FeSbO4 (space group Cmmm)
functional: r²SCAN+U
computed minimum vertical gap between the valence and conduction bands: 2.33 eV
computed Eg^SOC: 2.33 eV

Zn2SnSe4 (space group I-42m)
functional: r²SCAN, of the electrons alone, at long wavelengths
birefringence δ: 0.060
index of refraction (n): 2.641

KSc3Se4 (space group R-3m), spin-orbit: if heavy
functional: DFT-r2SCAN
α²F-weighted log-average phonon energy from r2SCAN, including any correction for SOC: 14.2 meV
clean-limit λL (r2SCAN, SOC-corrected where applicable): 96 nm
clean-limit coherence length (r2SCAN, with any SOC correction): 63 nm
relative spread of the superconducting gap over the Fermi surface (r2SCAN, with any SOC correction): 73 %
r2SCAN λ⟨ω²⟩ with spin-orbit correction where applied: 195 meV²

ZrGe2O6 (space group P-31m)
functional: Boltzmann equation in r²SCAN+rVV10
coherence fraction κC/(κP + κC) at 300 K from r2SCAN BTE calculations: 2.00 %
ratio of κL in the most conductive direction to that in the least conductive at 300 K (Boltzmann transport, r²SCAN): 1.11
lattice contribution to the thermal conductivity along the least conducting axis at 300 K, calculated by solving the BTE with the r²SCAN functional: 17.24 W/(m K)
r2SCAN Boltzmann-equation mean phonon linewidth relative to frequency at 300 K: 1.10 %
average κL at 300 K (BTE, r2SCAN): 18.52 W/(m K)

Sr22Nb10O47 (space group P1)
functional: r²SCANh
ε∞: 3.54
minimum optical phonon frequency at q = 0: 18 cm⁻¹
highest zone-centre vibrational frequency including the LO shift: 869 cm⁻¹

HfNbC2 (space group I41/amd)
functional: DFT-r2SCAN
cell volume per atom: 11.8 Å³ per atom

LiErS2 (space group R-3m), (0001)-oriented surface
functional: DFT-r2SCAN
remark: 4f levels left out
ionisation energy: 4.86 eV

ZrTi2Ge (space group I-4)
functional: DFT-r2SCAN
net magnetic moment μ: 0.00 μB/atom

NiMnP2O7 (space group C2)
functional: HSE06, on the structure from r²SCAN+U
ε∞: 3.01

MgPd8 (space group I4/mmm), (301) surface
functional: DFT-r2SCAN
specific surface energy: 1.49 J/m²

Sc2TiN3 (space group C2/m), spin-orbit: if heavy
functional: DFT-r2SCAN
α²F-weighted log-average phonon energy from r2SCAN, including any correction for SOC: 43.6 meV
clean-limit λL (r2SCAN, SOC-corrected where applicable): 46 nm
clean-limit coherence length (r2SCAN, with any SOC correction): 2219 nm
r2SCAN λ⟨ω²⟩ with spin-orbit correction where applied: 891 meV²

BaAg2GeS4 (space group I-42m)
functional: DFT-HSE06
computed minimum vertical gap between the valence and conduction bands: 2.23 eV
computed Eg^SOC: 1.70 eV
crystallographic density Dx: 4.81 g/cm³
formation energy with respect to competing phases: -44 meV/atom
measured: band gap 2.02 eV (tetragonal), density 4.898 g/cm³ (tetragonal, calculated from X-ray cell)

Li3YMg4 (space group Im-3m), (211)-oriented surface
functional: DFT-r2SCAN
vacuum work function: 3.25 eV

Ag2GaAlSe4 (space group I-4)
functional: AMSET without the carriers' screening of phonons (r²SCAN's bands fitted to HSE06's, with spin-orbit coupling)
μn at 600 K from AMSET: 148 cm2/V·s
(S²σ)_max (n-type, T = 600 K, AMSET): 4.8 μW/(cm K²)
Seebeck coefficient calculated with AMSET at 600 K and an electron concentration of 10¹⁹ cm⁻³: -165 μV K⁻¹
maximum n-type thermoelectric figure of merit at 600 K for an assumed κL: 0.24
second-best-axis μn at 600 K computed with AMSET: 141 cm2/V·s
polar optical phonon scattering rate of electrons in the pure crystal at 600 K: 66.9 per ps

DyFeO3 orthoferrite
functional: r²SCAN+U
bulk modulus B: 197 GPa

double perovskite Sr2InOsO6
functional: DFT-r2SCAN
cell volume per atom: 13.1 Å³ per atom